Formula & Symmetry & Theory & Remark & Result & experiment \\
\hline
Lu2Ni12As7 & P-6 & r2SCAN meta-GGA & - & net magnetic moment μ 0.0 μ_B/atom & - \\
yttrium molybdenum fluoride YMoF6 & R-3 & r2SCAN+U & - & volume 18 A^3/atom & - \\
GaZnPS & R3m & r2SCAN meta-GGA & - & volume 20 A^3/atom & - \\
calcium ferrite-type Al2MgO4 & - & fully quasi-harmonic phonons in HSE06 (with r2SCAN's k-mesh correction) & - & α_V/3 (300 K, full QHA, HSE06) 9.2 ppm/K & Al2MgO4 (spinel, Fd-3m): linear thermal expansion coefficient 8.8 10⁻⁶/K (313 to 1073 K, commercial ceramic, nominal composition, density 3.3 g/cm3) \\
Pr4N3 & R-3m & r2SCAN meta-GGA & 4f levels left out & calculated band gap 0.0 eV & - \\
wurtzite-derived Zn2PN3 & - & Slack's formula on r2SCAN's elastic constants & - & lattice thermal conductivity at room temperature from the Slack model 16.9 W m-1 K-1 & - \\
In2Mg2Se4S & P-3m1 & r2SCAN meta-GGA & - & G 14 GPa; Young's modulus (Y) 36 GPa & - \\
InSiTe3 & P-31m & an optimally tuned hybrid with spin-orbit coupling & - & calculated band gap 0.8 eV & - \\